Simulation summary

Formula	Space group	Method	Result
iron indium tin sulfide Fe3InSnS2	R-3m	DFT-r2SCAN	color coordinate L* 71; a* 3; yellowness (b*) 2; CIE 1976 a,b chroma 3
Ba3AgAs4	Immm	r²SCAN+rVV10	free-carrier plasma energy without interband screening 1.76 eV; minimum unscreened plasma energy over polarizations 0.60 eV; lowest plasmon energy 10.12 eV; solar energy absorption of an opaque layer 67 %; light transmittance τ_v of a 10 nm layer 54 %; width of the hyperbolic frequency range 0.25 eV
C6H9N3OS	P21/c	r²SCAN+rVV10 shifted to the HSE06 gap	RI at 589 nm (vibration direction 40° from a) 1.75; RI at 589 nm (along b) 1.84; refractive index (589 nm, 18° from c) 2.03
RhNpRuO6	P-31c	DFT-r2SCAN	hole effective mass in the ab plane 4.0 mₑ; c-axis hole effective mass 2.7 mₑ
lanthanum bismuth sulfide LaBi3S6	P21/m	r²SCAN+rVV10	C11 88.2 GPa; C12 36.1 GPa; C13 30.6 GPa; C22 101 GPa; C23 27.3 GPa; C33 61.5 GPa
strontium iron gallium oxide Sr2FeGaO5	Cmc21	DFT-HSE06	calculated smallest direct gap 3.62 eV
KBiSe2	R-3m	r²SCAN+rVV10	3p orbital population per K atom (occupied states) 6.0; occupied K 3p band center relative to the valence band maximum -13.21 eV; 6s orbital population per Bi atom (occupied states) 2.0; occupied Bi 6s band center relative to the valence band maximum -9.67 eV; 6p orbital population per Bi atom (occupied states) 2.2; 4p orbital population per Se atom (occupied states) 4.8
Zr6FeZn5	Immm	DFT-r2SCAN	saturation magnetisation μ_0M_s 0.017 T; spin polarization ratio at the Fermi level 61 %
rubidium silver cobalt chloride RbAgCoCl4	P21/m	r²SCAN+U+rVV10	b-axis hole mass m_h,b 1.4 mₑ; hole effective mass at 13° from the a axis 32 mₑ
YZr2Ru3 intermetallic	P4/mmm	DFT-r2SCAN	reflectance dip wavelength 490 nm; minimum reflectance of the dip 43 %
cesium lutetium tungsten oxide CsLuW2O8	P2/c	r²SCAN with spin–orbit coupling	VB spin splitting 0.00 meV; spin-splitting coefficient α_VB 0.00 eV Å; spin-orbit-induced spin splitting in the conduction band 0.00 meV; conduction-band spin-splitting coefficient α 0.00 eV Å
Zr2Rh3Au intermetallic	P-3m1	DFT-r2SCAN	imaginary part of the interband dielectric function at 0.5 eV 65; imaginary part of the interband dielectric function at 0.75 eV 39; imaginary part of the interband dielectric function at 1 eV 32; imaginary part of the interband dielectric function at 1.25 eV 28; imaginary part of the interband dielectric function at 1.5 eV 20; imaginary part of the interband dielectric function at 2 eV 26